dissociative electron ionisation of an isolated CF3CF=CH2 molecule into F⁺, neutral CF3CCH2 and 2 outgoing electrons, parent molecule: 2,3,3,3-tetrafluoropropene; PBE0-D3(BJ)//ωB97X-D3(BJ); thermodynamic threshold (T = 0 K): 22.61 eV
gas-phase ion-pair dissociation e⁻ + TiOF → TiO⁺ + F⁻ + e⁻; ωB97M-V//ωB97X-D3(BJ) (remark: not checked against measurements); thermodynamic threshold (T = 0 K): 9.38 eV